First-principles data

| Formula | Symmetry | System | Theory | Remark | Result |
|---|---|---|---|---|---|
| AlB2-type ScB$_{2}$ | P6/mmm, No. 191 | - | r2SCAN meta-GGA | without LO-TO splitting | ω$_{max}$(Γ) 761 cm⁻¹ |
| Cu2Te2S | C2/m | - | optB86b-vdW | doubtful: it includes the strain energy of another functional's geometry | formation energy per atom -0.05 eV per atom |
| beta-ZrMo$_{2}$O$_{8}$ | - | -2.4% axial strain along [010] at fixed cross-section | B1WC | - | calculated E$_{gap}$ 4.30 eV |
| OsPt$_{5}$ | Cmmm, No. 65 | - | r2SCAN meta-GGA | - | cell parameter a 3.897 Å; b-axis length 11.88 Å; lattice constant c 3.905 Å; theoretical density 21.42 g/cc; average nearest-neighbour interatomic distance 2.743 Å |